First-principles data

- W6C5 (C2/m): PET-OMat-S (machine-learned potential) volume 11.0 Å³ per atom
- Zn4Se3S (P-43m): DFT (LDA) volume 21.0 Å³ per atom